Crystal	Case	Functional	Remark	Result
Co adatom on free-standing monolayer 2H-MoTe₂	-	HSE06	the same atoms are lower as another defect; such sites, shapes and spins missed their lab check	total magnetic moment (spin only) in charge state +1 2 Bohr magnetons; dNN(Co–Te), q = +1 2.54 angstrom; Δz of Co above the outermost atomic plane (q = +1) 1.37 angstrom; QB(Co) at q = +1 0.43 e; dNN(Co–Te), q = 0 2.53 angstrom; Δz of Co above the outermost atomic plane (q = 0) 1.30 angstrom
O vacancy with added S near the amorphous Al₂O₃/amorphous InGaZnO₄ interface	a-Al₂O₃ side of interface 1, d = 5.1 Å	HSE06	one site in one model	net spin moment of the cell at charge +2 0.00 Bohr magnetons; shortest interatomic distance from the S atom to a bonded neighbour, O, charge state +2 1.644 angstrom; IAO atomic charge of S for the defect in charge state +2 0.23 e
N on S's site in free-standing monolayer 1T-SnS2	-	HSE06	such sites, shapes and spins missed their lab check	total magnetic moment (spin only) in charge state 0 1 Bohr magnetons; dNN(N–Sn), q = 0 2.19 angstrom; QB(N) at q = 0 -1.09 e; total magnetic moment (spin only) in charge state -1 0.0 Bohr magnetons; dNN(N–Sn), q = -1 2.10 angstrom; QB(N) at q = -1 -1.47 e
an O vacancy with added H near the interface of nitrided SiO2 on the polar faces of 4H-SiC	0.9 Å into the amorphous SiO2 from interface 1, the Si face, (0001), of 4H-SiC against nitrided SiO2	HSE06	one site in one model	net spin moment of the cell at charge +3 0.00 Bohr magnetons; shortest interatomic distance from the H atom to a bonded neighbour, Si, charge state +3 1.64 angstrom; IAO atomic charge of H for the defect in charge state +3 -0.17 e
C on N's site in free-standing monolayer ZrNCl (β)	-	HSE06	such sites, shapes and spins missed their lab check	total magnetic moment (spin only) in charge state 0 1 Bohr magnetons; dNN(C–Zr), q = 0 2.18 angstrom; QB(C) at q = 0 -1.54 e; total magnetic moment (spin only) in charge state -1 0.0 Bohr magnetons; dNN(C–Zr), q = -1 2.13 angstrom; QB(C) at q = -1 -1.82 e
a Si dangling bond (backed by two O and one Si) with added NH2 near the interface of SiO2 on Si(110)	1.4 Å into the amorphous SiO2 from interface 1	HSE06	one site in one model	net spin moment of the cell at charge 0 0.00 Bohr magnetons
Ga dangling bond back-bonded to three N atoms near the SiO₂/GaN(11̄00) interface	depth in GaN = 0.6 Å, relative to interface 1	HSE06	one site in one model	net spin moment of the cell at charge -1 0.00 Bohr magnetons; shortest interatomic distance from the Ga atom to a bonded neighbour, N, charge state -1 2.195 angstrom; IAO atomic charge of Ga for the defect in charge state -1 0.28 e
C on Se's site in free-standing monolayer InSe	-	HSE06	such sites, shapes and spins missed their lab check	total magnetic moment (spin only) in charge state +2 0.0 Bohr magnetons; dNN(C–In), q = +2 2.16 angstrom; QB(C) at q = +2 -1.37 e; total magnetic moment (spin only) in charge state +1 1 Bohr magnetons; dNN(C–In), q = +1 2.14 angstrom; QB(C) at q = +1 -1.36 e
free-standing pristine monolayer 1T-PtSe2	in a periodic sheet of 48 atoms	r2SCAN+rVV10	-	net spin magnetic moment μs 0.00 Bohr magnetons; radius of the widest straight channel through the sheet (to the nuclei) 1.22 Å
interstitial H near the interface of amorphous HfO2 on amorphous InGaZnO4	1.7 Å into the amorphous HfO2 from interface 1, bonded to 1 O at charge +1, bonded to 1 O at charge -1	HSE06	one site in one model; the H stays a proton, with its electrons on the stack's own atoms	net spin moment of the cell at charge -1 0.00 Bohr magnetons; shortest interatomic distance from the H atom to a bonded neighbour, O, charge state -1 0.979 angstrom; IAO atomic charge of H for the defect in charge state -1 0.38 e
near-interface oxygen vacancy in a-SiO₂/a-InGaZnO₄	a-SiO₂ side, 4.3 Å from interface 2, site with 2 Si nearest neighbors	HSE06	one site in one model	net spin moment of the cell at charge +1 1 Bohr magnetons; closest Si–Si distance across the vacancy at charge +1 5.42 angstrom; peak single-atom spin from Hirshfeld population analysis, on Si, in the +1 charge state 0.59 Bohr magnetons
interstitial H near the interface of HfO2/SiO2 on Si0.5Ge0.5(001) strained to Si	6.7 Å into the Si0.5Ge0.5 from interface 1, the upper (001) face of Si0.5Ge0.5 against SiO2, bonded to 1 Ge + 1 Si at charge +1, bonded to 1 Si at charge -1	HSE06	one site in one model	net spin moment of the cell at charge 0 1 Bohr magnetons; shortest interatomic distance from the H atom to a bonded neighbour, Si, charge state 0 1.6 angstrom; IAO atomic charge of H for the defect in charge state 0 -0.11 e; peak single-atom spin from Hirshfeld population analysis, on Si, in the 0 charge state 0.25 Bohr magnetons
substitutional O₂ on the Se site in freestanding single-layer 1T-ZrSe₂	-	HSE06	the same atoms are lower as another defect; a carrier spreads over the cell; such sites, shapes and spins missed their lab check	total magnetic moment (spin only) in charge state -1 1 Bohr magnetons
interstitial O near the interface of HfO2/SiO2 on Si(110)	0.7 Å into the amorphous SiO2 from interface 3, the second interface of SiO2 with HfO2, bonded to 1 Hf + 1 O at charge 0, bonded to 3 Hf at charge -2	HSE06	one site in one model	net spin moment of the cell at charge -1 1 Bohr magnetons; shortest interatomic distance from the O atom to a bonded neighbour, Hf, charge state -1 2.112 angstrom; IAO atomic charge of O for the defect in charge state -1 -0.53 e; peak single-atom spin from Hirshfeld population analysis, on O, in the -1 charge state 0.74 Bohr magnetons
Ti_Mo–H_ad complex in free-standing monolayer 2H-MoS₂	-	HSE06	the same atoms are lower as another defect; the spin is unsure; such sites, shapes and spins missed their lab check	total magnetic moment (spin only) in charge state +1 2 Bohr magnetons
Si dangling bond (backed by two Ge and one O) with added SH near the interface of HfO2/SiO2 on Si0.75Ge0.25(001) strained to Si	depth 0.4 Å in Si₀.₇₅Ge₀.₂₅, interface 4 = lower (001) Si₀.₇₅Ge₀.₂₅ face meeting SiO₂	HSE06	one site in one model	net spin moment of the cell at charge 0 0.00 Bohr magnetons
Se-for-S substitution in a freestanding 2H-phase WS₂ monolayer	-	HSE06	such sites, shapes and spins missed their lab check	total magnetic moment (spin only) in charge state 0 0.0 Bohr magnetons; dNN(Se–W), q = 0 2.52 angstrom; QB(Se) at q = 0 -0.52 e
Ag adatom on free-standing monolayer phosphorene	-	HSE06	such sites, shapes and spins missed their lab check	total magnetic moment (spin only) in charge state +1 0.0 Bohr magnetons; dNN(Ag–P), q = +1 2.44 angstrom; Δz of Ag above the outermost atomic plane (q = +1) 1.42 angstrom; QB(Ag) at q = +1 0.38 e; total magnetic moment (spin only) in charge state 0 1 Bohr magnetons; dNN(Ag–P), q = 0 2.48 angstrom
O vacancy with 2 La in place of Zr and Hf beside it near the interface of orthorhombic Hf0.5Zr0.5O2(100) on amorphous SiO2	within orthorhombic-phase Hf₀.₅Zr₀.₅O₂ at a distance of 0.7 Å from interface 1	HSE06	one site in one model	net spin moment of the cell at charge 0 0.00 Bohr magnetons
hydrogen interstitial near the heterointerface of an amorphous Al₂O₃ film on amorphous SiO₂	d = 3.6 Å from interface 2 into a-SiO₂, bonding: 1 O (q = +1), 1 Si (q = -1)	HSE06	one site in one model	net spin moment of the cell at charge 0 1 Bohr magnetons; IAO atomic charge of H for the defect in charge state 0 0.01 e; peak single-atom spin from Hirshfeld population analysis, on H, in the 0 charge state 0.89 Bohr magnetons
Sn_Zn with added H near the a-Al₂O₃/a-InGaZn₄O₇ interface	a-InGaZn₄O₇ side of interface 1, d = 2.3 Å	HSE06	one site in one model	net spin moment of the cell at charge +2 1 Bohr magnetons; peak single-atom spin from Hirshfeld population analysis, on Sn, in the +2 charge state 0.32 Bohr magnetons
an O vacancy near the interface of amorphous Al2O3 on bixbyite In2O3(001)	0.0 Å into the bixbyite In2O3 from interface 1, at a site bonded to 1 Al + 2 In	HSE06	one site in one model	net spin moment of the cell at charge +2 0.00 Bohr magnetons; minimum Al-In distance across the vacancy (q = +2) 3.31 angstrom
Sn_B–V_N complex in free-standing monolayer h-BN	-	HSE06	such sites, shapes and spins missed their lab check	total magnetic moment (spin only) in charge state +1 1 Bohr magnetons; dNN(Sn–N), q = +1 2.00 angstrom; QB(Sn) at q = +1 1.19 e; total magnetic moment (spin only) in charge state 0 0.0 Bohr magnetons; dNN(Sn–N), q = 0 2.07 angstrom; QB(Sn) at q = 0 1.13 e
an O vacancy with added NH near the interface of amorphous Al2O3 on amorphous InGa3Zn2O8	0.3 Å into the amorphous InGa3Zn2O8 from interface 1	HSE06	one site in one model; the passivant doesn't stay bonded at the defect	net spin moment of the cell at charge +1 1 Bohr magnetons; peak single-atom spin from Hirshfeld population analysis, on N, in the +1 charge state 0.77 Bohr magnetons
N dangling bond (backed by two Si) with added H near the interface of SiO2 on Si3N4	a-Si₃N₄ side of interface 2, d = 3.7 Å	HSE06	one site in one model	net spin moment of the cell at charge 0 0.00 Bohr magnetons
an O vacancy near the interface of Al2O3 on 4H-SiC(0001)	2.2 Å into the amorphous Al2O3 from interface 2, the C face, (000-1), of 4H-SiC against Al2O3, at a site bonded to 3 Al	HSE06	one site in one model	net spin moment of the cell at charge 0 0.00 Bohr magnetons; closest Al–Al distance across the vacancy at charge 0 2.71 angstrom
Bi on Ga's site in free-standing monolayer GaSe	-	HSE06	such sites, shapes and spins missed their lab check	total magnetic moment (spin only) in charge state +2 0.0 Bohr magnetons; dNN(Bi–Se), q = +2 2.65 angstrom; QB(Bi) at q = +2 0.88 e; total magnetic moment (spin only) in charge state +1 1 Bohr magnetons; dNN(Bi–Se), q = +1 2.71 angstrom; QB(Bi) at q = +1 0.79 e
interstitial H near the interface of Si3N4 on the polar faces of GaN	0.0 Å into the amorphous Si3N4 from interface 2, the N face, (000-1), of GaN against Si3N4, bonded to 1 N at charge +1, bonded to 1 N at charge -1	HSE06	one site in one model; the H stays a proton, with its electrons on the stack's own atoms	net spin moment of the cell at charge -1 0.00 Bohr magnetons; shortest interatomic distance from the H atom to a bonded neighbour, N, charge state -1 1.017 angstrom; IAO atomic charge of H for the defect in charge state -1 0.29 e
missing O atom near the interface of an Al₂O₃ film on GaN(0001)	depth 3.8 Å in a-Al₂O₃ from interface 2 with the N face (0001̄) of GaN, site with 4 Al neighbours	HSE06	one site in one model	net spin moment of the cell at charge +2 0.00 Bohr magnetons; closest Al–Al distance across the vacancy at charge +2 3.02 angstrom
complex of a Zn vacancy and added H near the a-HfO₂/a-InGaZn₄O₇ heterointerface	a-InGaZn₄O₇ side of interface 1, d = 2.2 Å	HSE06	one site in one model; the passivant doesn't stay bonded at the defect; the defect moves or rebonds away from this site	net spin moment of the cell at charge +2 1 Bohr magnetons; shortest interatomic distance from the H atom to a bonded neighbour, O, charge state +2 0.979 angstrom; IAO atomic charge of H for the defect in charge state +2 0.36 e; peak single-atom spin from Hirshfeld population analysis, on O, in the +2 charge state 0.49 Bohr magnetons
Zr-site Cu in free-standing 1T-ZrS₂ single layer	-	HSE06	such sites, shapes and spins missed their lab check	total magnetic moment (spin only) in charge state -2 1 Bohr magnetons
substitutional F on the Se site in a freestanding pentagonal PdSe₂ monolayer	-	HSE06	such sites, shapes and spins missed their lab check	total magnetic moment (spin only) in charge state -1 0.0 Bohr magnetons; dNN(F–Pd), q = -1 2.10 angstrom; QB(F) at q = -1 -0.69 e